When Al2Ga2N3As (#8) is calculated with HISS, the energy of mixing from Ga4N3As and Al4N3As in the Cm structure is -30.12 meV/atom.